Calculations on the (11-20) surface of In2GaP3 (P3m1) (8.1 Å film) with GGA-PBEsol yield an E_vac − E_CBM of 4.0 eV. Calculations on a 2D sheet of Sb₂O₂BrI (P4mm, No. 99) (1-layer) with LDA (remark: doubtful) yield an E_vac − E_CBM of 5.2 eV. With SevenNet-l3i5+D3(BJ) (machine-learned potential), we obtain for Hf₂GeSiO₈ (Pm, No. 6) a V/N of 11 Å³ per atom. Calculations on the (110) ZrTi₂N₃ surface (I4/mmm, No. 139) (8.8 Å thick film) with LDA yield a density of states within about 0.2 eV of the Fermi energy of 0.511 states/eV per atom. Calculations on the (112̄0) MnCo surface (P6̄m2, No. 187) (4.9 Å thick film) with GGA-PBEsol (remark: doubtful) yield an average nearest-neighbor distance of 2.352 Å, a slab thickness between the outermost nuclei of 3.811 Å and a minimum atomic pair distance r_min of 2.317 Å. With PBE+D3(BJ), we obtain for magnesium-site silver in MgGeN₂ (R3̄m, No. 166) (1 in every 7 substituted) a net spin magnetic moment per cell of 1 μB and a largest local spin magnetic moment μ_spin of 0.215 μB. With GGA-PBE, we obtain for AgIn (C2/m, No. 12) a V/N of 22 Å³ per atom. With PW91, we obtain for LaScO3 (R-3c) (remark: doubtful) a CBM effective mass of 1.20 m₀.